Ge3Sb2Se3Te3 in P1 by rVV10 (remark: doubtful: the average over energy may be far from the value at the Fermi level itself, and can even change the other way) -> DOS near EF (about ±0.4 eV) 0.239 states/eV per atom
Ti7BiGa4N4 in P-3m1, large pair separation by hybrid DFT (HSE06) -> DOS near EF (about ±0.4 eV) 0.337 states/eV per atom
Sc8SnSb5 in I-4, As substituting for Sb (site 1 of 2), 1 in 10 by r2SCAN+SOC -> DOS near EF (about ±0.4 eV) 0.912 states/eV per atom
Y2Pt3ZnGa4 in P-4m2, neutral vacant gallium site (site 3 of 3), supercell size: 30 atoms by r2SCAN+SOC -> DOS near EF (about ±0.4 eV) 0.475 states/eV per atom
Pd5AgSi in P4/mmm by DFT (LDA) -> DOS near EF (about ±0.4 eV) 0.581 states/eV per atom
Ti2Ta2Co in I4/mmm by DFT-PBEsol (remark: doubtful: the average over energy may be far from the value at the Fermi level itself, and can even change the other way) -> DOS near EF (about ±0.4 eV) 1.144 states/eV per atom
Sc5Sb4Se in Immm by hybrid DFT (HSE06) -> DOS near EF (about ±0.4 eV) 0.227 states/eV per atom
ordered Zr3In0.5Al0.5 in Pm-3 by hybrid DFT (HSE06) -> DOS near EF (about ±0.4 eV) 0.901 states/eV per atom